At the r²SCAN+rVV10 level, K2CuAs [Cmcm] shows a density of 3.32 g/cc, a decomposition energy (negative if stable) of -27 meV/atom and a cohesive energy of the solid of 2.70 eV/atom.
According to r²SCAN, Rh3Fe13 [P4/mmm, tetragonal] has a density of 8.68 g/cc, a decomposition energy (negative if stable) of 5 meV/atom, a cohesive energy of the solid of 4.93 eV/atom and a D(EF) of 0.39 per eV per atom.
At the r²SCAN level, Mg6Li [P6_3/m, hexagonal] shows a density of 1.64 g/cc, a decomposition energy (negative if stable) of 3 meV/atom, a cohesive energy of the solid of 1.71 eV/atom and a D(EF) of 0.31 per eV per atom.
At the r²SCAN+rVV10 level, Nd3CaO4Se2Br [Amm2, orthorhombic] shows a density of 5.75 g/cc and a decomposition energy (negative if stable) of 30 meV/atom.
According to r²SCAN+U, Mo3Li4O8 [C2, monoclinic] has a density of 4.55 g/cc and a decomposition energy (negative if stable) of 68 meV/atom.
At the r²SCAN+rVV10 level, LaBi3Ti3O12 [Pc] shows a density of 7.64 g/cc, a decomposition energy (negative if stable) of -3 meV/atom and a cohesive energy of the solid of 5.92 eV/atom.
At the r²SCAN+rVV10 level, ScBi3Se6 [P2_1/m, monoclinic] shows a density of 6.97 g/cc, a decomposition energy (negative if stable) of 85 meV/atom and a cohesive energy of the solid of 3.53 eV/atom.
At the r²SCAN level, VSr2O4 [I4/mmm, tetragonal] shows a density of 5.26 g/cc, a decomposition energy (negative if stable) of -8 meV/atom, a cohesive energy of the solid of 5.85 eV/atom and a D(EF) of 0.36 per eV per atom.
According to r²SCAN, VTiN [P4/nmm, tetragonal] has a density of 5.69 g/cc, a decomposition energy (negative if stable) of -23 meV/atom, a cohesive energy of the solid of 6.06 eV/atom and a D(EF) of 0.43 per eV per atom.
At the r²SCAN level, SrCa2Ga2Si2 [Immm] shows a density of 3.51 g/cc, a decomposition energy (negative if stable) of -3 meV/atom, a cohesive energy of the solid of 3.61 eV/atom and a D(EF) of 0.23 per eV per atom.
According to r²SCAN, Al3O3N [R-3m] has a density of 3.74 g/cc, a decomposition energy (negative if stable) of 58 meV/atom and a cohesive energy of the solid of 6.21 eV/atom. As measured, Al3O3N (cubic, Fd-3m) has a density of 3.78 g/cm³ (calculated from lattice parameter).
At the r²SCAN level, Sc2O2S [P6_3/mmc, hexagonal] shows a density of 3.78 g/cc, a decomposition energy (negative if stable) of -34 meV/atom and a cohesive energy of the solid of 6.68 eV/atom.
At the r²SCAN+rVV10 level, CoRa2O3 [Immm, orthorhombic] shows a density of 8.35 g/cc, a decomposition energy (negative if stable) of 33 meV/atom and a cohesive energy of the solid of 4.96 eV/atom.
According to r²SCAN+rVV10, ZnMg2Te3 [Imm2, orthorhombic] has a density of 4.35 g/cc, a decomposition energy (negative if stable) of 15 meV/atom and a cohesive energy of the solid of 2.99 eV/atom.
At the r²SCAN level, Re2C [R3m, rhombohedral] shows a density of 18.38 g/cc, a decomposition energy (negative if stable) of 135 meV/atom, a cohesive energy of the solid of 7.52 eV/atom and a D(EF) of 0.35 per eV per atom.
According to rev-vdW-DF2, ZrSnB2O6 [R-3, rhombohedral] has a density of 4.45 g/cc and a decomposition energy (negative if stable) of 54 meV/atom.